Simulation summary

Calculations on the (100) surface of AlTaO4 (aluminum tantalum oxide) (space group C2/m) (11.6 Å thick film) with SevenNet-0 (machine-learned potential) yield an E_surf of 1.3 J/m^2.
With vdW-DF, we obtain for the (001) surface of Ti2VN3 (titanium vanadium nitride) (space group I4/mmm) (12.5 Å thick film) an E_surf of 1.1 J/m^2.
Calculations on the (100) surface of Ga3P2As (space group I-4m2) (5.8 Å film) with GGA-PBEsol yield an E_surf of 0.9 J/m^2.
Calculations on the (100) surface of Ta3WN4 (tantalum tungsten nitride) (space group Imm2) (4.4 Å thick film) with r2SCAN meta-GGA yield an E_surf of 3.1 J/m^2.
With GGA-PBE, we obtain for the (100) surface of Sc4InN5 (space group I4/m) (14.4 Å film) an E_surf of 1.5 J/m^2.
With GGA-PBE, we obtain for the (100) surface of NiCuAl intermetallic (space group Imm2) (9.7 Å thick film) an E_surf of 1.8 J/m^2.
Calculations on the (100) surface of Sr2TiSnO6 (space group I4/m) (8.5 Å film) with MACE-MPA-0 (machine-learned potential) yield an E_surf of 1.0 J/m^2.
With RPBE, we obtain for the (0001) surface of AuAg3 intermetallic (space group P63/mmc) (7.0 Å thick film) (remark: doubtful: it includes the strain energy of another functional's geometry) an E_surf of 0.5 J/m^2.
With DFT-LDA, we obtain for the (110) surface of MnCrGe2 (manganese chromium germanide) (space group Fm-3m) (4.1 Å thick film) an E_surf of 1.2 J/m^2.
Calculations on the (11-20) CGeSi2 surface (space group R3m) (6.9 Å thick film) with GGA-PBE yield an E_surf of 0.5 J/m^2.
Calculations on the (101) ThCr2Si2-type As2BaRh2 surface (3.8 Å thick film) with PET-OMAD-S (machine-learned potential) yield an E_surf of 1.0 J/m^2.
Calculations on the (010) surface of Ga2Al2P3As (space group Cm) (7.8 Å film) with MACE-MPA-0 (machine-learned potential) yield an E_surf of 0.7 J/m^2.